1. niobium oxytribromide (#113): r2SCAN+rVV10 stiffness coefficient c$_{11}$ 20.9 GPa, stiffness coefficient c$_{12}$ 13.0 GPa, stiffness coefficient c$_{13}$ 7.4 GPa, stiffness coefficient c$_{33}$ 82.7 GPa, stiffness coefficient c$_{44}$ 11.0 GPa, stiffness coefficient c$_{66}$ 12.2 GPa
2. Fe$_2$Ni$_9$Ir (#123): DFT (r2SCAN) magnetic moment per atom 1.17 μB per atom
3. SrAg$_2$TiS$_4$ (#23): DFT (r2SCAN) electronic band gap at the r2SCAN level without SOC 0.37 eV
4. CrFeB2 (Amm2): DFT (r2SCAN) bare Drude plasma energy 3.96 eV, lowest principal unscreened plasma frequency 3.88 eV, lowest plasmon energy ħω_pl 10.87 eV, solar energy absorption of an opaque layer 45 %, visible light transmittance of a 10 nm film 21 %, spectral width of the hyperbolic regime 0.00 eV
5. LaTaB$_4$ (#191): DFT (r2SCAN) number of electrons in occupied 2p states per B atom 2.4, barycentre of the filled part of the B 2p band referenced to the Fermi energy -4.86 eV
6. K3Cu8Se6 (C2/m): DFT (r2SCAN) distance between the nearest copper and selenium atoms 2.36 Å, distance between the nearest potassium and selenium atoms 3.31 Å
7. Sc$_2$HfSe$_4$ (#65): DFT (r2SCAN) L* 49, CIE a* -8, b* value -18, C* value in CIELAB color space 19
8. Ba$_2$SmBiO$_6$ (#148): hybrid DFT (HSE06) (remark: 4f levels left out) calculated energy gap 3.71 eV
9. Ca$_2$Pt$_2$In$_3$ (#12): DFT (r2SCAN) L* 79, CIE a* 0.00, b* value 5, C* value in CIELAB color space 5
10. TiCoSn (#62): DFT (r2SCAN) maximum integrated spin magnetization within an atomic sphere 1.37 μ_B, splitting between spin-up and spin-down bands averaged over the top 1 eV of filled states 0.049 eV, splitting between spin-up and spin-down bands averaged over the bottom 1 eV of empty states 0.058 eV, max. current spin polarization P$_{max}$ 11 %, ΔE (lowest non-altermagnetic order minus lowest altermagnetic order) 13 meV per magnetic atom
11. Y$_6$PtO$_{12}$ (#148): DFT (r2SCAN) intraband plasma frequency 0.38 eV, rms band velocity at the Fermi level 0.72 ×10⁵ m/s, resistivity–mean free path product (ρλ) 263 ×10⁻¹⁶ Ω m², minimum plasma frequency 0.36 eV, maximum plasma energy ħω_p 0.43 eV, product of bulk resistivity and mean free path (ρ$_{0λ}$) along the optimal axis 232 ×10⁻¹⁶ Ω m²
12. Fr$_4$TlBr$_5$ (#79): r2SCAN shifted to the HSE06 gap+SOC long-wavelength refractive index 1.75, high-frequency relative permittivity 3.06, refractive index at a wavelength of 589 nm 1.79, long-wavelength birefringence 0.003, refractive-index anisotropy at 589 nm 0.002, Abbe value 24